Calculated properties

Within PBEsol, GaCd2LiSeS3 (Cm) is found to have an enthalpy of formation of -0.81 eV atom⁻¹. Sn2Al3RhLa3 (P-62m) was studied in HSE06 (remark: doubtful: it includes the strain energy of another functional's geometry), where its enthalpy of formation equals -0.85 eV atom⁻¹. Bi3Sc6SbTe2 (C2) was studied in MACE-MPA-0 (machine-learned potential), where its enthalpy of formation equals -0.89 eV atom⁻¹. NiI3 (P321) was studied in r2SCAN (remark: doubtful: it includes the strain energy of another functional's geometry), where its enthalpy of formation equals -0.14 eV atom⁻¹. Al8GaScN10 (C2/m) was studied in GAM, where its enthalpy of formation equals -0.36 eV atom⁻¹. KLi2SbSe4 (I-42m) was studied in PBEsol, where its enthalpy of formation equals -0.78 eV atom⁻¹. Within HSE06, Cu2AlBS4 (I-4) is found to have an enthalpy of formation of -0.72 eV atom⁻¹. AuNiLa2Mg4 (Amm2) was studied in MS1 (remark: doubtful: it includes the strain energy of another functional's geometry), where its enthalpy of formation equals -0.40 eV atom⁻¹.